First-principles data

a mean-field microkinetic model on RPBE//rev-vdW-DF2 (worse than guessing on published processes) run on thermal ALD of PtSi on Si-terminated PtSi(011) (axes b < a < c) from Pt(CH3)3Cp, then SiHCl3, then H2, doses: 10 Pa for 2 s then 100 Pa for 10 s then 100 Pa for 10 s, with 5 s purges (remark: this model missed its lab check; the model has no sink for the precursor's carbon, so any that stays limits growth; saturation is unsure, as dense layers rebuild the surface; no growth of PtSi; that may be false, as this functional puts deposition too far uphill) finished: net Pt gain per ALD cycle at a substrate temperature of 400 °C = 0.00 atoms/nm², net Si gain per ALD cycle at a substrate temperature of 400 °C = 0.00 atoms/nm²